a single Cu adatom on Ta(110) with W in a quarter of its top layer by r2SCAN+rVV10 (remark: the added element's arrangement is assumed) → minimum adatom–Ta distance at the TS of the lowest-barrier hop 2.50 Å, transition-state height above the clean surface's topmost atom, for the lowest-barrier hop 1.99 Å, Bader charge in the transition state (TS) of the easiest hop -0.38 e, unsigned Hirshfeld spin moment of the adatom in the transition state for the easiest hop 0.00 μ_B